Compound & Space group & System & Theory & Static dielectric constant & lab value \\
\hline
rhombohedral ordered Mg₀.₅Zn₀.₅O & R-3m, No. 166 & (0001) plane strained biaxially by -2.4% & DFT (PBEsol) & 14 & - \\
tetragonal GaPO₄ (gallium orthophosphate) & I-4, No. 82 & - & DFT (PBE) & 5 & GaPO4 (P3121): static permittivity = 6.6 (along c, constant stress) \\
cubic CsMgF₃ (caesium magnesium fluoride) & Pm-3m, No. 221 & - & DFT (r2SCAN) & 7 & - \\
Li5NCl2 & R-3m & -1.5% uniaxial strain along [1-100] & DFT (PBEsol) & 10 & - \\
orthorhombic CaF₂ (calcium difluoride) & Pmc2₁, No. 26 & shear strain of +2.25% between the [100] and [010] directions & DFT (PBE) & 9 & unstrained CaF2 (fluorite, Fm-3m): static permittivity = 6.8 \\
TaNbV2O10 & Pm & -2.4% biaxial strain in the (100) plane & DFT (PBEsol) & 21 & - \\
tetragonal NaAgO & I4/mmm, No. 139 & relaxed from I4/mmm & DFT (PBEsol) & 7 & - \\
c-boron monophosphide & - & uniaxial strain ∥ [111]: -1.5% & DFT (PBEsol) & 9 & unstrained BP (zincblende, F-43m): static permittivity = 11 (300 K) \\
4H-carborundum & - & (0001) plane strained biaxially by -1.2% & DFT (PBE) & 10 & unstrained SiC (4H, P63mc): static permittivity = 9.7 (300 K) \\
SiO2 & P3121 & +3.6% biaxial strain in the (0001) plane & DFT (PBEsol) & 5 & unstrained SiO2 (quartz, P3121): static permittivity = 4.5 (at 1.8 GHz) \\
wurtzite magnesium selenide & - & shear strain of +5.4% between the [0001] and [11-20] directions & DFT (PBEsol) & 7 & - \\
orthorhombic ordered Ge₀.₅Si₀.₅O₂ & P2₁2₁2, No. 18 & - & DFT (PBEsol) & 13 & - \\